{"compound": "BaIn2O10Si3", "space_group": "P21/m", "method": "r2SCAN meta-GGA", "number of electrons in occupied 3p states per Si atom": 0.9, "occupied Si 3p band centre relative to the VBM [eV]": -4.10, "number of electrons in occupied 2p states per O atom": 5.1, "occupied O 2p band centre relative to the VBM [eV]": -2.40}
{"compound": "BaCu2HfS4", "space_group": "I222", "method": "r2SCAN meta-GGA", "Vzz(Ba) [×10²¹ V/m²]": 6.49, "asymmetry parameter η of the Ba EFG tensor": 0.41, "magnitude of CQ(Ba) [MHz]": 37.0, "highest Ba NQR frequency [MHz]": 19.0, "Vzz(Cu) [×10²¹ V/m²]": -8.90, "asymmetry parameter η of the Cu EFG tensor": 0.05}
{"compound": "In3La3Pt2Rh", "space_group": "P-62m", "method": "r2SCAN meta-GGA", "ε2 at 0.5 eV excluding the intraband (Drude) term": 75, "ε2 at 0.75 eV excluding the intraband (Drude) term": 34, "ε2 at 1 eV excluding the intraband (Drude) term": 24, "ε2 at 1.25 eV excluding the intraband (Drude) term": 21, "ε2 at 1.5 eV excluding the intraband (Drude) term": 18, "ε2 at 2 eV excluding the intraband (Drude) term": 17}
{"compound": "K3O8TcY3", "space_group": "R-3m", "method": "r2SCAN meta-GGA", "first-neighbor distance r(Tc–O) [Å]": 2.08, "first-neighbor distance r(Y–O) [Å]": 2.25, "first-neighbor distance r(K–O) [Å]": 2.76}
{"compound": "KInPu2Cl8", "space_group": "P2/m", "method": "r2SCAN+U", "energy above the hull (EAH) [meV atom⁻¹]": 69, "theoretical density [g/cm³]": 3.79}
{"compound": "C32H26CuN8O10", "space_group": "P-1", "method": "r2SCAN+rVV10", "ΔE to next VB (same spin) [eV]": 0.62, "energy separation between the spin-up and spin-down valence-band maxima [eV]": 0.40}
{"compound": "F7Rb3Ta", "space_group": "Cm", "method": "r2SCAN meta-GGA", "theoretical Eg [eV]": 0.7}
{"compound": "HfFe4Si2", "space_group": "Pnnm", "method": "r2SCAN meta-GGA", "formation energy [eV per atom]": -0.4}